Within r2SCAN+rVV10, the band of the rock of CH3 bonded to three Ru (mixed with the torsion of CH3 bonded to three Ru; the higher in wavenumber of 2 such; one mode per cell) at the reacting site after the step SiMe3* → SiMe2* + Me* (earlier: SiMe3(NMe2) dissociates at its bond to NMe2) on adsorbate-free Ru(0001) (computational cell 1.0 nm² in area) (remark: the product may have lower forms) is found to have a share of the named motion in the band of 61 %.